Q: What does r2SCAN give for Ag4AuBi [Pmma]?
A: The mean interband ε2 from 800 to 2500 nm is 50.

Task: estimate the r2SCAN result for Hf2ZrRu3 [P4/mmm].
Answer: mean interband ε2 from 800 to 2500 nm 28

Q: What does r2SCAN give for Ti3VGe2C2 [P3m1]?
A: The mean interband ε2 from 800 to 2500 nm is 29.

Task: estimate the r2SCAN result for YHfNi2As2 [P6_3/mmc].
Answer: mean interband ε2 from 800 to 2500 nm 15

Q: What does r2SCAN give for YPt2B2 [C2/c]?
A: The mean interband ε2 from 800 to 2500 nm is 28.

Q: What does r2SCAN give for PdRuTe4 [P21/c]?
A: The mean interband ε2 from 800 to 2500 nm is 19.

Q: What does r2SCAN give for NiPd4Zn3 [P4/mmm]?
A: The mean interband ε2 from 800 to 2500 nm is 39.

Q: What does r2SCAN give for Hf8ON2 [C2/m]?
A: The mean interband ε2 from 800 to 2500 nm is 29.

Q: What does r2SCAN give for Au2CuAl [C2/m]?
A: The mean interband ε2 from 800 to 2500 nm is 18.

Task: estimate the r2SCAN result for CrRu3Ga2 [P4/mmm].
Answer: mean interband ε2 from 800 to 2500 nm 32

Q: What does r2SCAN give for MgCu4Al3 [P4/mmm]?
A: The mean interband ε2 from 800 to 2500 nm is 27.

Task: estimate the r2SCAN result for Fe4Pd5Pt [P4/mmm].
Answer: mean interband ε2 from 800 to 2500 nm 34

Task: estimate the r2SCAN result for ScRu2Al10 [Cmcm].
Answer: mean interband ε2 from 800 to 2500 nm 35

Task: estimate the r2SCAN result for Zr3N2 [R-3c].
Answer: mean interband ε2 from 800 to 2500 nm 31

Q: What does r2SCAN give for Zr2Au6Al [C2/m]?
A: The mean interband ε2 from 800 to 2500 nm is 31.

Task: estimate the r2SCAN result for Ti2Co4Ga3 [P-3m1].
Answer: mean interband ε2 from 800 to 2500 nm 21